[PET-OMAD-S (machine-learned potential)] In2GaAlSe6 (P-6m2): volume = 24.3 Å³ per atom
[DFT-PBE] Mg3CoZn9Si5 (P-62m): volume = 15.7 Å³ per atom
[DFT-PBEsol] InGa5As6 (Cm): volume = 23.6 Å³ per atom
[SevenNet-0 (machine-learned potential)] Ir3Co5 (Fmm2), biaxially strained by -2.4% in the (100) plane: volume = 12.0 Å³ per atom
[DFT-PBE] YFe2RhGe2 (Cmmm): volume = 15.7 Å³ per atom
[DFT-PBEsol] HfSiC2 (P6_3mc): volume = 12.9 Å³ per atom
[PET-MAD-S 1.6+D3(BJ) (machine-learned potential)] ordered WS0.75Se1.25 (P3m1): volume = 19.7 Å³ per atom
[GFN1-xTB (tight binding)] InGa5P6 (Cm), biaxially strained by -1.5% in the (001) plane: volume = 22.6 Å³ per atom